First-principles data

hybrid DFT (HSE06) run on Ba2GdTaO6 [Fm-3m], on the lattice of Ba2ScTaO6 finished: magnetic moment per atom = 0.7 μB/atom
DFT-PBEsol run on tetragonal Ta4ON [I-4m2, #119], cell parameters taken from Ta4CN finished: electronic density of states near the Fermi level (within about 0.2 eV) = 0.437 states/eV per atom, Drude ħω_p (rms average over x, y and z) = 4.534 eV, basal-plane Drude plasma energy ħω_p = 4.699 eV, c-axis Drude plasma frequency = 4.183 eV, product of resistivity and electron mean free path, averaged over directions = 12.57 10⁻¹⁶ Ω m², product of resistivity and electron mean free path in the ab plane = 12.37 10⁻¹⁶ Ω m²
hybrid DFT (HSE06) run on brownmillerite Sr2In2O5 [Ima2], +2.4% biaxial strain in the (100) plane finished: calculated band gap = 2.3 eV
DFT-PBEsol run on orthorhombic intermetallic Ti2CuAl [Amm2, #38] finished: volume = 15 Å³ per atom